Simulation summary

## alpha-Al2O3 (R-3c), C on Al's site next to La on Al's site, charge -2, C1 symmetry
RPBE at r²SCAN's lattice results
average C–O bond length over 2 bonds to the defect C: 1.431 Å

## HfZrO4 (Pc), yttrium substitutional on zirconium next to a carbon substitutional on oxygen, C1-symmetry defect of charge +1 at a 3-fold coordinated oxygen site, polar orthorhombic structure with alternating (001) layers of hafnium and zirconium
PBEsol at r²SCAN's lattice results
average C–O bond length over 2 bonds to the defect C: 1.483 Å